hydroxylated α-Al2O3 (0001) slab with 15.3 bridging OH per square nanometre, one impact of a neutral 25 eV Ar atom, normal incidence, impact parameter 1.44 Å to H (0.8 Å above the top) and 0.95 Å to O (at the top), slab at 0 K, depths below the host's highest atom, negative above it; r2SCAN molecular dynamics (remark: one trajectory, not a mean); r(projectile–nearest atom) at t = 1.2 fs: 2.98 angstrom; r(projectile–nearest atom) at t = 7.1 fs: 2.43 angstrom; r(projectile–nearest atom) at t = 13 fs: 1.99 angstrom; r(projectile–nearest atom) at t = 19 fs: 1.88 angstrom; r(projectile–nearest atom) at t = 22.8 fs: 1.76 angstrom; r(projectile–nearest atom) at t = 26.9 fs: 1.70 angstrom
β-Si3N4(0001) slab with 6.0 F atoms and 6.0 NH groups per nm², one impact of a neutral 50 eV Ar atom, normal incidence, impact parameters 0.15 Å to H (0.7 Å above the surface) and 0.52 Å to N (0.2 Å below), slab at 0 K, depth measured from the topmost host atom, positive inward; r2SCAN molecular dynamics (remark: one trajectory, not a mean); r(projectile–nearest atom) at t = 24.1 fs: 1.68 angstrom; r(projectile–nearest atom) at t = 31.7 fs: 1.96 angstrom; r(projectile–nearest atom) at t = 76.2 fs: 2.58 angstrom; r(projectile–nearest atom) at t = 139 fs: 2.30 angstrom; r(projectile–nearest atom) at t = 185.4 fs: 2.98 angstrom; r(projectile–nearest atom) at t = 212.6 fs: 3.52 angstrom
GaN(0001) partially Cl-terminated, 3 Cl to every 4 top-layer Ga, one impact of a neutral 25 eV Ar atom, normal-incidence trajectory aimed 0.1 Å off the highest atom (Cl), 0.13 Å from Cl at height 2.1 Å above the top and 0.40 Å from top-level Ga, slab at 0 K, depths from the highest host atom, positive downward; r2SCAN molecular dynamics (remark: one trajectory, not a mean); r(projectile–nearest atom) at t = 60.6 fs: 3.08 angstrom; r(projectile–nearest atom) at t = 79.4 fs: 3.45 angstrom; r(projectile–nearest atom) at t = 98.4 fs: 3.60 angstrom; r(projectile–nearest atom) at t = 118 fs: 3.85 angstrom
p(2×2)-reconstructed clean Ge(100) with buckled dimers, one impact of a neutral 50 eV Ar atom, arriving at 90° to the surface plane, directed at a point 0.1 Å from the highest germanium atom, line of approach 0.10 Å from top Ge and 1.87 Å from Ge 1.6 Å down from the top, target at 0 K, depths beneath the host's outermost atom, negative toward the vacuum; r2SCAN molecular dynamics (remark: one trajectory, not a mean); r(projectile–nearest atom) at t = 33.7 fs: 3.05 angstrom; r(projectile–nearest atom) at t = 47.5 fs: 3.77 angstrom; r(projectile–nearest atom) at t = 62 fs: 4.30 angstrom
H/Si(111) at 1 ML on top Si sites with 7.8 H atoms per nm² swapped for F, one impact of a neutral 50 eV Ar atom, normal incidence, aimed 0.1 Å from the highest Si atom, on a line passing 0.10 Å from an F 1.6 Å above the top and 0.10 Å from an Si at the top, slab at 0 K, depths below the host's highest atom, negative above it; r2SCAN molecular dynamics (remark: one trajectory, not a mean); r(projectile–nearest atom) at t = 0.8 fs: 3.22 angstrom; r(projectile–nearest atom) at t = 5 fs: 2.57 angstrom; r(projectile–nearest atom) at t = 9.2 fs: 1.94 angstrom; r(projectile–nearest atom) at t = 13.5 fs: 1.41 angstrom; r(projectile–nearest atom) at t = 17.2 fs: 1.27 angstrom; r(projectile–nearest atom) at t = 20.7 fs: 1.41 angstrom
α-quartz SiO2(0001) with 9.7 geminal silanols per nm², after 6.3 exchanges per nm² of OH for Cl, one impact of a neutral 25 eV Ar atom, incident along the normal, aimed at a point 0.1 Å from the highest Si atom, on a line that passes 1.97 Å from Cl 2.7 Å above the top and 1.32 Å from H 1.7 Å above the top, slab at 0 K, depths below the host's highest atom, negative above it; r2SCAN molecular dynamics (remark: one trajectory, not a mean); r(projectile–nearest atom) at t = 37.8 fs: 2.42 angstrom; r(projectile–nearest atom) at t = 44.2 fs: 2.08 angstrom; r(projectile–nearest atom) at t = 51.1 fs: 1.81 angstrom; r(projectile–nearest atom) at t = 89.9 fs: 2.54 angstrom; r(projectile–nearest atom) at t = 211.4 fs: 3.07 angstrom; r(projectile–nearest atom) at t = 290.9 fs: 3.07 angstrom
bare (0001) face of Ru, one impact of a neutral 5 eV H atom, incident at 90° to the surface plane, undeflected path 0.77 and 1.30 Å from Ru atoms at the top and 2.0 Å below it, respectively, target temperature 0 K, depth increasing inward from the highest host atom; r2SCAN molecular dynamics (remark: one trajectory, not a mean; leaves out the loss to the electrons, which may be larger); r(projectile–nearest atom) at t = 11.6 fs: 1.54 angstrom; r(projectile–nearest atom) at t = 15 fs: 1.40 angstrom; r(projectile–nearest atom) at t = 18.4 fs: 1.90 angstrom; r(projectile–nearest atom) at t = 24.1 fs: 2.97 angstrom; r(projectile–nearest atom) at t = 28.1 fs: 3.40 angstrom
bare (110) face of Mo, one impact of a neutral 25 eV He atom, arriving at 90° to the surface plane, directed at a point 0.1 Å from the highest molybdenum atom, line of approach 0.10 Å from top Mo and 1.47 Å from Mo 2.1 Å down from the top, target at 0 K, depths beneath the host's outermost atom, negative toward the vacuum; r2SCAN molecular dynamics (remark: one trajectory, not a mean); r(projectile–nearest atom) at t = 11.8 fs: 1.87 angstrom; r(projectile–nearest atom) at t = 13.8 fs: 2.57 angstrom; r(projectile–nearest atom) at t = 15.9 fs: 3.28 angstrom
clean monoclinic HfO2(-111) surface, one impact of a neutral 50 eV Ar atom, tilted 75° from normal incidence, impact parameter 1.67 Å relative to Hf 0.9 Å under the top and 1.94 Å relative to O 0.4 Å under the top, 0 K, depth referenced to the highest host atom (negative above); r2SCAN molecular dynamics (remark: one trajectory, not a mean); r(projectile–nearest atom) at t = 25.9 fs: 2.89 angstrom; r(projectile–nearest atom) at t = 30.1 fs: 3.07 angstrom; r(projectile–nearest atom) at t = 55.3 fs: 2.23 angstrom; r(projectile–nearest atom) at t = 61.4 fs: 1.95 angstrom; r(projectile–nearest atom) at t = 77.2 fs: 2.30 angstrom; r(projectile–nearest atom) at t = 107.4 fs: 2.73 angstrom
dimerized Si0.5Ge0.5(100) (2×1) with one Cl adsorbed on every dimer atom, one impact of a neutral 50 eV Ar atom, normal-incidence trajectory aimed 0.1 Å off the highest atom (Cl), 0.10 Å from Cl at height 2.0 Å above the top and 0.75 Å from top-level Ge, slab at 0 K, depths from the highest host atom, positive downward; r2SCAN molecular dynamics (remark: one trajectory, not a mean); r(projectile–nearest atom) at t = 0.8 fs: 3.67 angstrom; r(projectile–nearest atom) at t = 5 fs: 3.02 angstrom; r(projectile–nearest atom) at t = 9.2 fs: 2.38 angstrom; r(projectile–nearest atom) at t = 13.5 fs: 1.76 angstrom; r(projectile–nearest atom) at t = 18.8 fs: 1.33 angstrom; r(projectile–nearest atom) at t = 20 fs: 1.36 angstrom
bare (111) face of Cu, one impact of a neutral 35 eV Ar atom, normally incident on a substrate at 0 K, aimed 0.1 Å off the center of the widest hollow among the outermost atoms, along a line 1.36 and 1.47 Å from two top-layer copper atoms, depths from the outermost substrate atom, negative on the vacuum side; r2SCAN molecular dynamics (remark: one trajectory, not a mean); r(projectile–nearest atom) at t = 1 fs: 3.96 angstrom; r(projectile–nearest atom) at t = 6 fs: 3.36 angstrom; r(projectile–nearest atom) at t = 11 fs: 2.78 angstrom; r(projectile–nearest atom) at t = 16.1 fs: 2.24 angstrom; r(projectile–nearest atom) at t = 21.4 fs: 1.79 angstrom; r(projectile–nearest atom) at t = 26.3 fs: 1.58 angstrom
monolayer of WS2, one impact of a neutral 25 eV Ar atom, incident along the normal, on a line that passes 1.08 Å from S at the top and 1.12 Å from W 1.6 Å below the top, slab at 0 K, depths below the host's highest atom, negative above it; r2SCAN molecular dynamics (remark: one trajectory, not a mean); r(projectile–nearest atom) at t = 1.2 fs: 3.73 angstrom; r(projectile–nearest atom) at t = 7.1 fs: 3.11 angstrom; r(projectile–nearest atom) at t = 13 fs: 2.52 angstrom; r(projectile–nearest atom) at t = 19.2 fs: 2.01 angstrom; r(projectile–nearest atom) at t = 26.5 fs: 1.76 angstrom; r(projectile–nearest atom) at t = 39.2 fs: 2.00 angstrom
clean MgO(100) surface, one impact of a neutral 25 eV Ar atom, 0° incidence (along the surface normal), flight line 1.09 Å from O and 1.11 Å from Mg in the top plane, slab temperature 0 K, depth = distance below the highest host atom, negative if above; r2SCAN molecular dynamics (remark: one trajectory, not a mean); r(projectile–nearest atom) at t = 38.1 fs: 2.05 angstrom; r(projectile–nearest atom) at t = 79 fs: 2.41 angstrom; r(projectile–nearest atom) at t = 129.9 fs: 2.24 angstrom; r(projectile–nearest atom) at t = 154.5 fs: 2.84 angstrom; r(projectile–nearest atom) at t = 165.7 fs: 3.33 angstrom; r(projectile–nearest atom) at t = 188.1 fs: 4.41 angstrom
bare (110) face of W, one impact of a neutral 25 eV Xe atom, arriving at 90° to the surface plane, directed at a point 0.1 Å from the highest tungsten atom, line of approach 0.10 Å from top W and 1.48 Å from W 2.1 Å down from the top, target at 0 K, depths beneath the host's outermost atom, negative toward the vacuum; r2SCAN molecular dynamics (remark: one trajectory, not a mean); r(projectile–nearest atom) at t = 1.3 fs: 4.67 angstrom; r(projectile–nearest atom) at t = 11.6 fs: 4.05 angstrom; r(projectile–nearest atom) at t = 22.3 fs: 3.40 angstrom; r(projectile–nearest atom) at t = 33 fs: 2.75 angstrom; r(projectile–nearest atom) at t = 44.1 fs: 2.11 angstrom; r(projectile–nearest atom) at t = 54.9 fs: 1.82 angstrom